DFT results

1. low-density a-InGaZnO4 (ρ = 5.53 g/cm³), Zn atom (bonded to 4 O; 3.43 Å from the defect) at an O vacancy (charge +2; the missing O was bonded to 1 In, 1 Ga and 1 Zn; nearest metals Ga at 1.8 Å, Zn at 1.8 Å, In at 2.2 Å, Zn at 2.8 Å and Zn at 3.3 Å): LAK on r²SCAN geometries (remark: such values missed their lab check; a learned potential made the glass) ⁶⁷Zn NMR quadrupolar coupling parameter C_Q 34.1 MHz